Computed values

compound & case & theory & remark & elastic constant C11 [GPa] & elastic constant C22 [GPa] & elastic constant C33 [GPa] & elastic constant C23 [GPa] & elastic constant C13 [GPa] & elastic constant C12 [GPa] \\
\hline
calcium-doped HfO2 in the polar Pca2_1 phase, Ca on 3.12% of cation sites with compensating V_O on 1.56% of O sites & single-domain (111) epitaxial film at -1% in-plane biaxial strain, single Hf31CaO63 SQS, 1 ∥ long axis, 3 ∥ polarization defined relative to the fluorite phase & r²SCAN+rVV10 & not checked against measurements & 420 & 407 & 399 & 136 & 132 & 168 \\